Formula, Space group, Case, Functional, Remark, Result
ZrHfO₄, I4̄m2, "(100) slab, thickness t = 8.0 Å", revPBE, -, ionization potential 6.47 eV
MgAg, Pm3̄m, -, revPBE, -, density of states within about 0.2 eV of the Fermi energy 0.292 states/eV per atom; average vF 12.69 10⁵ m/s
KTlAg₆Se₄, Cm, -, r²SCAN, doubtful, mh* (harmonic average over directions) 0.478 m0
NbReSi, P6̄2m, -, DFT-LDA, -, density of states within about 0.4 eV of the Fermi energy 0.587 states/eV per atom